Relaxed structures from a DFT study of Cu on In's site at the P core of the 90° Shockley partial in InP (F-43m)

They can include metastable forms and reference structures, such as a clean host or a free molecule. Learned potentials proposed many of the starting structures, and made any amorphous part.

The defect in the dipole's cell (CuIn287P288, charge -1, net moment 1 μB), relaxed in r2SCAN:
576
Lattice="20.4103 -20.5032 0.021 22.9027 20.5032 -0.0398 0 0 16.707" pbc="T T T"
P 11.417 -10.674 0.022
In 8.95 -6.371 0.016
In 30.714 -6.417 0.003
P 30.799 -3.86 -0.004
P 37.672 -3.926 -0.006
P 8.851 -3.814 0.015
In 3.958 -2.981 0.007
In 18.935 -2.986 -0.005
In 1.105 0.426 0
In 8.184 0.413 0.035
P 36.875 2.936 -0.004
P 22.073 2.99 -0.012
In 17.377 3.908 -0.008
In 24.494 3.862 -0.016
P 31.885 6.346 0.035
P 24.6 6.419 -0.007
P 17.438 6.45 0.001
In 34.306 7.241 -0.009
In 19.831 7.286 -0.006
In 27.023 7.262 -0.001
P 19.838 9.835 0.003
P 27.053 9.825 -0.005
In 15.03 10.666 0.017
In 22.232 10.696 -0.009
In 29.473 10.679 0.007
P 29.44 13.244 -0.014
P 22.178 13.253 -0.014
In 17.374 14.035 -0.002
In 24.581 14.104 -0.02
In 19.614 17.491 -0.034
P 3.536 -0.441 0.062
In 31.874 3.758 0.099
P 14.982 13.212 0.058
In 33.238 -3.121 0.203
In 14.55 0.6 0.191
P 33.939 -0.63 0.888
In 12.049 0.603 1.466
P 36.006 -0.633 1.744
P 12.753 -3.72 1.929
In 12.672 -6.302 2.03
P 30.053 -0.499 2.004
In 25.399 0.44 1.983
In 40.843 0.443 2.041
P 11.425 3.045 2.011
In 6.755 3.899 2.03
In 13.787 3.953 2.045
In 9.066 7.289 2.027
P 22.842 20.057 2.047
P 17.622 -17.509 2.09
In 20.031 -16.65 2.095
P 19.912 -14.095 2.092
P 27.084 -14.059 2.065
In 15.027 -13.271 2.098
In 22.318 -13.24 2.089
P 15.037 -10.688 2.093
P 22.288 -10.683 2.086
P 29.45 -10.676 2.073
In 31.861 -9.886 2.082
In 10.215 -9.77 2.115
In 17.464 -9.826 2.093
In 24.689 -9.818 2.085
P 31.845 -7.354 2.084
P 17.52 -7.257 2.097
P 24.726 -7.264 2.082
P 10.232 -7.181 2.102
In 19.949 -6.404 2.089
In 27.13 -6.418 2.077
P 27.238 -3.862 2.069
P 5.218 -3.818 2.107
P 20.107 -3.843 2.092
In 36.505 -3.149 2.107
In 22.539 -2.97 2.071
In 29.644 -3.045 2.075
In 7.642 -2.92 2.14
In 15.281 -2.931 2.058
P 15.898 -0.44 2.117
P 22.952 -0.427 2.054
In 4.78 0.432 2.129
In 18.276 0.433 2.104
P 4.392 2.977 2.07
P 18.505 2.989 2.081
P 25.712 2.99 2.06
In 35.539 3.711 2.081
In 28.172 3.816 2.067
In 20.902 3.856 2.081
P 35.507 6.314 2.07
P 21.004 6.413 2.085
P 28.245 6.387 2.081
P 13.838 6.484 2.076
In 30.681 7.228 2.129
In 16.241 7.282 2.087
In 23.406 7.28 2.084
P 16.234 9.826 2.103
P 23.434 9.84 2.083
P 30.707 9.814 2.095
In 18.628 10.668 2.092
In 25.845 10.696 2.082
P 18.577 13.218 2.094
P 25.809 13.259 2.073
In 20.961 14.088 2.077
In 28.225 14.123 2.077
P 20.826 16.644 2.058
In 23.212 17.508 2.051
In 34.227 -6.526 2.215
P 33.034 2.874 2.247
P 7.238 -0.379 2.251
P 34.152 -3.993 2.391
In 32.368 0.39 2.638
P 12.317 -0.42 3.86
In 28.84 0.422 4.036
In 37.069 0.416 3.99
In 11.64 -2.889 4.088
P 26.449 -0.439 4.127
P 39.56 -0.439 4.058
P 14.922 2.981 4.118
P 7.879 3.106 4.141
In 39.282 3.832 4.132
In 10.268 3.948 4.111
P 10.257 6.486 4.117
P 24.428 16.648 4.146
In 19.624 17.522 4.139
P 21.227 -17.52 4.182
In 23.625 -16.659 4.182
P 16.275 -14.108 4.181
P 23.506 -14.105 4.178
In 18.694 -13.249 4.179
In 25.901 -13.247 4.171
P 11.421 -10.683 4.196
P 18.677 -10.688 4.177
P 25.855 -10.697 4.172
In 28.254 -9.866 4.166
In 13.834 -9.771 4.172
In 21.092 -9.831 4.175
P 21.143 -7.272 4.172
P 28.251 -7.327 4.171
P 13.862 -7.185 4.151
In 30.668 -6.589 4.182
In 16.314 -6.367 4.181
In 23.551 -6.402 4.168
In 9.029 -6.244 4.193
P 30.64 -4.068 4.162
P 37.691 -3.904 4.217
P 16.436 -3.801 4.188
P 23.692 -3.846 4.162
P 9.064 -3.635 4.198
In 3.93 -2.994 4.186
In 18.907 -2.966 4.174
In 26.103 -2.987 4.154
P 3.541 -0.449 4.175
P 19.361 -0.432 4.23
In 1.132 0.432 4.153
In 14.716 0.411 4.195
In 21.797 0.436 4.172
P 29.359 2.945 4.183
P 22.088 2.988 4.163
P 36.846 2.965 4.152
In 17.311 3.844 4.16
In 24.51 3.854 4.153
P 31.881 6.343 4.243
P 17.402 6.402 4.177
P 24.617 6.418 4.164
In 34.309 7.229 4.165
In 12.654 7.299 4.166
In 19.801 7.255 4.172
In 27.038 7.276 4.165
P 12.639 9.833 4.171
P 19.822 9.809 4.177
P 27.079 9.847 4.165
In 15.048 10.625 4.21
In 22.217 10.679 4.171
In 29.503 10.725 4.175
P 22.168 13.237 4.165
P 29.508 13.309 4.159
In 17.386 14.046 4.191
In 24.569 14.092 4.159
In 31.856 3.758 4.333
P 15.019 13.159 4.263
In 8.355 0.59 4.376
In 32.931 -3.131 4.492
P 32.256 -0.638 5.127
In 10.855 0.595 5.663
P 30.178 -0.633 5.95
P 36.119 -0.511 6.14
In 40.81 0.427 6.148
In 29.594 -3.131 6.242
In 25.369 0.456 6.248
P 11.431 3.044 6.176
In 20.892 3.842 6.247
In 28.137 3.849 6.247
In 13.822 3.869 6.221
P 13.833 6.421 6.238
In 9.067 7.284 6.22
P 25.8 13.241 6.244
In 28.215 14.101 6.241
P 20.816 16.654 6.239
In 23.205 17.519 6.233
P 22.847 20.071 6.194
P 17.597 -17.52 6.264
In 20.013 -16.664 6.268
P 19.901 -14.105 6.27
P 27.083 -14.064 6.272
In 22.309 -13.251 6.268
In 15.068 -13.229 6.27
P 15.053 -10.659 6.257
P 22.278 -10.692 6.266
P 29.45 -10.677 6.258
In 31.855 -9.867 6.287
In 10.217 -9.773 6.282
In 17.479 -9.816 6.264
In 24.678 -9.827 6.258
P 17.532 -7.256 6.255
P 24.709 -7.275 6.26
P 31.842 -7.333 6.298
P 10.232 -7.183 6.279
In 19.957 -6.404 6.26
In 27.115 -6.447 6.263
In 12.672 -6.304 6.263
P 27.194 -3.895 6.256
P 5.2 -3.847 6.263
P 20.11 -3.848 6.253
P 12.743 -3.717 6.268
In 36.488 -3.064 6.297
In 22.538 -2.977 6.255
In 7.612 -2.93 6.264
In 15.252 -2.914 6.299
P 7.003 -0.437 6.315
P 22.956 -0.438 6.26
In 4.629 0.428 6.294
In 18.125 0.437 6.305
P 4.383 2.984 6.256
P 18.482 2.983 6.252
P 25.693 3.003 6.253
In 35.633 3.83 6.285
In 6.756 3.891 6.257
P 20.998 6.402 6.257
P 28.234 6.412 6.263
P 35.555 6.396 6.257
In 16.227 7.261 6.271
In 23.403 7.267 6.251
In 30.669 7.254 6.31
P 16.232 9.807 6.303
P 23.431 9.827 6.255
P 30.702 9.833 6.271
In 18.627 10.654 6.268
In 25.843 10.68 6.253
P 18.585 13.203 6.272
In 20.962 14.096 6.252
In 34.236 -6.52 6.373
P 15.659 -0.376 6.415
P 33.217 2.926 6.434
P 34.169 -3.982 6.513
In 33.837 0.442 6.845
P 10.572 -0.44 8.038
In 29.153 0.426 8.206
In 37.348 0.387 8.18
In 25.895 -13.199 8.346
P 25.874 -10.652 8.348
In 28.28 -9.813 8.345
P 13.895 -7.232 8.328
In 16.336 -6.397 8.349
P 16.487 -3.842 8.344
P 23.703 -3.837 8.347
In 18.935 -2.986 8.349
In 26.119 -2.962 8.346
In 11.272 -2.911 8.261
P 19.364 -0.45 8.343
P 39.742 -0.457 8.282
P 26.653 -0.432 8.26
In 21.773 0.44 8.329
P 7.933 2.985 8.324
P 22.073 2.99 8.341
P 29.396 2.973 8.312
P 14.998 3.11 8.334
In 39.282 3.844 8.328
In 10.292 3.903 8.277
In 17.377 3.907 8.346
In 24.493 3.862 8.34
P 10.255 6.447 8.301
P 24.599 6.419 8.347
In 12.656 7.262 8.326
In 19.831 7.285 8.348
P 12.645 9.799 8.34
P 27.052 9.825 8.348
In 22.232 10.695 8.344
P 29.44 13.245 8.339
P 22.179 13.252 8.341
In 24.582 14.103 8.334
P 24.451 16.661 8.317
In 19.602 17.486 8.339
P 21.218 -17.522 8.357
In 23.613 -16.657 8.361
P 16.278 -14.096 8.363
P 23.511 -14.098 8.356
In 18.697 -13.241 8.361
P 11.417 -10.673 8.376
P 18.676 -10.678 8.357
In 13.842 -9.804 8.353
In 21.092 -9.823 8.355
P 21.14 -7.262 8.354
P 28.304 -7.264 8.352
In 8.951 -6.372 8.37
In 23.553 -6.397 8.352
In 30.707 -6.422 8.382
P 30.778 -3.863 8.363
P 37.653 -3.926 8.393
P 8.852 -3.814 8.369
In 3.959 -2.981 8.36
P 3.538 -0.441 8.415
In 1.107 0.426 8.354
In 8.182 0.413 8.393
P 36.872 2.927 8.355
P 31.885 6.345 8.395
P 17.437 6.449 8.357
In 34.305 7.243 8.35
In 27.022 7.262 8.354
P 19.838 9.834 8.358
In 15.033 10.655 8.394
In 29.472 10.68 8.361
In 17.374 14.034 8.354
In 14.55 0.599 8.544
In 31.88 3.755 8.484
P 14.987 13.198 8.462
In 33.196 -3.142 8.733
P 33.93 -0.631 9.268
In 12.048 0.601 9.823
P 36.004 -0.659 10.098
P 12.753 -3.721 10.283
In 25.404 0.439 10.347
P 17.622 -17.51 10.444
In 20.031 -16.65 10.448
P 19.912 -14.095 10.446
P 27.084 -14.056 10.419
In 22.319 -13.24 10.444
P 15.036 -10.69 10.447
P 22.288 -10.684 10.44
P 29.453 -10.672 10.428
In 31.862 -9.872 10.441
In 17.463 -9.826 10.448
In 24.689 -9.819 10.441
P 24.724 -7.266 10.437
P 31.851 -7.346 10.448
In 19.948 -6.404 10.444
In 27.126 -6.417 10.439
In 12.673 -6.302 10.384
P 27.239 -3.866 10.428
P 20.104 -3.843 10.448
In 22.534 -2.969 10.432
In 15.281 -2.932 10.411
P 30.073 -0.516 10.359
P 22.954 -0.428 10.41
In 40.841 0.442 10.396
P 4.392 2.979 10.424
P 11.425 3.043 10.367
P 18.505 2.987 10.434
P 25.712 2.99 10.415
In 35.524 3.705 10.441
In 28.172 3.815 10.429
In 6.754 3.902 10.385
In 20.902 3.856 10.435
In 13.787 3.951 10.401
P 35.507 6.31 10.424
P 21.004 6.412 10.438
P 28.244 6.387 10.435
P 13.839 6.482 10.434
In 9.066 7.294 10.382
In 16.243 7.278 10.446
In 23.406 7.28 10.438
P 23.434 9.84 10.436
P 30.706 9.816 10.449
In 18.629 10.67 10.447
In 25.845 10.696 10.436
P 25.809 13.259 10.426
In 20.959 14.086 10.432
In 28.225 14.123 10.431
P 20.831 16.641 10.415
In 23.215 17.509 10.404
P 22.842 20.057 10.399
In 15.025 -13.273 10.453
In 10.215 -9.769 10.47
P 17.519 -7.258 10.451
P 10.231 -7.18 10.456
P 5.22 -3.818 10.46
In 36.395 -3.2 10.506
In 29.654 -3.064 10.486
In 7.643 -2.919 10.494
P 15.899 -0.441 10.47
In 4.78 0.433 10.484
In 18.277 0.431 10.457
In 30.68 7.231 10.485
P 16.238 9.819 10.472
P 18.577 13.218 10.45
In 34.21 -6.432 10.59
P 7.236 -0.379 10.607
P 33.039 2.83 10.609
P 34.024 -3.934 10.962
In 32.391 0.313 11.103
P 12.322 -0.422 12.214
In 37.06 0.407 12.337
In 11.641 -2.89 12.442
P 39.558 -0.438 12.41
In 28.865 0.403 12.394
P 21.229 -17.517 12.535
In 23.628 -16.654 12.536
P 16.274 -14.11 12.534
P 23.512 -14.1 12.532
In 18.693 -13.25 12.533
In 25.907 -13.236 12.524
P 11.421 -10.685 12.549
P 18.677 -10.689 12.53
P 25.871 -10.684 12.525
In 13.833 -9.773 12.526
In 21.092 -9.831 12.529
In 28.271 -9.837 12.519
P 21.143 -7.272 12.527
P 28.284 -7.297 12.521
P 13.862 -7.186 12.505
In 30.69 -6.47 12.523
In 16.313 -6.367 12.535
In 23.551 -6.402 12.523
In 9.029 -6.243 12.547
P 30.853 -3.965 12.488
P 16.434 -3.802 12.542
P 23.696 -3.846 12.519
In 3.933 -2.993 12.539
In 18.905 -2.966 12.53
In 26.111 -2.994 12.516
P 3.539 -0.448 12.528
P 26.463 -0.445 12.482
In 1.131 0.434 12.506
In 14.719 0.409 12.549
In 21.797 0.436 12.527
P 29.362 2.937 12.536
P 14.923 2.979 12.473
P 22.088 2.988 12.517
P 36.845 2.96 12.503
P 7.877 3.107 12.495
In 17.313 3.841 12.515
In 39.278 3.829 12.485
In 10.267 3.949 12.466
In 24.51 3.853 12.507
P 17.405 6.397 12.533
P 24.617 6.418 12.518
P 10.258 6.487 12.471
In 34.308 7.226 12.518
In 12.654 7.305 12.521
In 19.802 7.255 12.526
In 27.038 7.276 12.52
P 12.639 9.838 12.525
P 19.824 9.809 12.531
P 27.079 9.847 12.519
In 22.218 10.679 12.525
In 29.502 10.727 12.529
P 22.17 13.236 12.519
P 29.508 13.311 12.513
In 17.374 14.048 12.546
In 24.57 14.092 12.512
P 24.433 16.648 12.497
In 19.615 17.523 12.487
P 37.69 -3.906 12.57
P 9.064 -3.634 12.552
P 19.36 -0.432 12.584
P 31.88 6.339 12.593
In 15.041 10.65 12.564
P 15.005 13.179 12.618
In 8.356 0.591 12.731
In 31.86 3.751 12.675
Cu 32.901 -3.088 12.852
P 32.287 -0.876 13.493
In 10.852 0.595 14.009
P 30.206 -0.647 14.304
In 29.657 -3.154 14.533
P 36.135 -0.507 14.498
In 40.808 0.428 14.499
P 11.432 3.043 14.529
P 22.846 20.073 14.547
P 17.598 -17.519 14.616
In 20.014 -16.663 14.621
P 19.903 -14.104 14.623
P 27.087 -14.059 14.626
In 15.063 -13.233 14.622
In 22.311 -13.249 14.62
P 15.051 -10.662 14.61
P 22.281 -10.691 14.619
P 29.458 -10.666 14.609
In 10.217 -9.773 14.635
In 17.478 -9.818 14.617
In 24.682 -9.826 14.609
In 31.858 -9.833 14.631
P 17.531 -7.256 14.609
P 24.715 -7.275 14.612
P 31.853 -7.302 14.628
P 10.231 -7.184 14.632
In 19.957 -6.404 14.613
In 27.121 -6.446 14.608
In 12.671 -6.304 14.617
P 27.235 -3.9 14.6
P 34.073 -3.866 14.647
P 5.2 -3.847 14.617
P 20.111 -3.848 14.607
P 12.742 -3.718 14.623
In 36.43 -3.078 14.625
In 22.539 -2.978 14.609
In 7.611 -2.927 14.618
P 22.958 -0.438 14.613
In 4.626 0.429 14.648
In 25.373 0.452 14.595
P 4.384 2.986 14.61
P 18.484 2.981 14.607
P 25.694 3.001 14.606
In 20.893 3.842 14.601
In 28.139 3.845 14.596
In 35.62 3.816 14.631
In 6.757 3.896 14.61
In 13.822 3.869 14.574
P 13.834 6.422 14.59
P 20.999 6.402 14.611
P 28.234 6.409 14.616
P 35.551 6.387 14.608
In 9.07 7.294 14.571
In 16.227 7.262 14.622
In 23.404 7.267 14.605
P 16.234 9.808 14.646
P 23.432 9.827 14.61
P 30.702 9.833 14.623
In 18.628 10.656 14.62
In 25.843 10.681 14.606
P 18.585 13.202 14.623
P 25.8 13.242 14.598
In 20.96 14.096 14.603
In 28.215 14.101 14.595
P 20.824 16.655 14.58
In 23.21 17.521 14.582
In 34.223 -6.393 14.696
In 15.25 -2.915 14.653
P 6.999 -0.435 14.668
In 18.125 0.436 14.659
In 30.668 7.254 14.657
P 15.66 -0.377 14.769
P 33.207 2.898 14.771
In 33.807 0.389 15.118
P 10.574 -0.438 16.387
In 29.159 0.413 16.52
In 37.352 0.401 16.523
In 11.271 -2.909 16.614
P 39.744 -0.453 16.637
P 26.655 -0.434 16.611
In 10.293 3.905 16.627
P 21.217 -17.521 16.711
In 23.613 -16.656 16.715
P 16.279 -14.092 16.715
P 23.512 -14.098 16.709
In 18.699 -13.239 16.713
In 25.896 -13.198 16.699
P 18.677 -10.676 16.71
P 25.876 -10.651 16.701
In 13.842 -9.805 16.705
In 21.093 -9.821 16.707
In 28.282 -9.811 16.695
P 21.143 -7.261 16.706
P 28.31 -7.262 16.702
P 13.895 -7.232 16.681
In 16.336 -6.397 16.702
In 23.556 -6.396 16.701
P 16.486 -3.842 16.698
P 23.715 -3.836 16.694
In 26.135 -2.966 16.675
P 19.363 -0.45 16.698
In 21.773 0.441 16.68
P 7.934 2.986 16.675
P 29.395 2.965 16.663
P 14.999 3.111 16.687
In 39.285 3.849 16.679
P 10.255 6.449 16.651
In 12.655 7.268 16.674
P 12.643 9.806 16.682
P 24.45 16.661 16.67
